Q: What does r2SCAN give for Ba2Zn6Ge3 (P-62m)?
A: The quadrupole coupling size (Ge) is 24.1 MHz and the highest NQR line (Ge) is 3.95 MHz.

Q: What does r2SCAN+U give for cubic MnO<sub>12</sub>Sn<sub>3</sub>Sr<sub>4</sub> (Im-3m)?
A: The quadrupole coupling size (Mn) is 0.053 MHz, the highest NQR line (Mn) is 0.016 MHz, the field gradient Vzz (Sn) is 5.75 ×10²¹ V/m² and the field gradient's asymmetry (Sn) is 0.00.

Task: estimate the r2SCAN+rVV10 result for Cs2SrBrCl3 (Immm).
Answer: quadrupole coupling size (Sr) 17.2 MHz, highest NQR line (Sr) 2.78 MHz, field gradient Vzz (Br) -2.44 ×10²¹ V/m², field gradient's asymmetry (Br) 0.92, quadrupole coupling size (Br) 18.2 MHz and highest NQR line (Br) 10.3 MHz

Task: estimate the r2SCAN result for tetragonal CrNi<sub>2</sub>Rh<sub>5</sub> (I4/mmm).
Answer: quadrupole coupling size (Ni) 6.75 MHz and highest NQR line (Ni) 3.38 MHz

Task: estimate the r2SCAN+rVV10 result for triclinic Cl<sub>14</sub>KZr (P1).
Answer: quadrupole coupling size (Zr) 14.6 MHz and highest NQR line (Zr) 4.16 MHz

Task: estimate the r2SCAN result for c-Zr3N4 (I-43d).
Answer: quadrupole coupling size (N) 0.410 MHz and highest NQR line (N) 0.307 MHz

Task: estimate the r2SCAN result for BaCaO2 (Pnma, No. 62).
Answer: quadrupole coupling size (Ca) 2.43 MHz and highest NQR line (Ca) 0.496 MHz

Task: estimate the r2SCAN result for tetragonal As<sub>4</sub>CaCu<sub>8</sub> (I4/m).
Answer: quadrupole coupling size (As) 29.1 MHz and highest NQR line (As) 14.6 MHz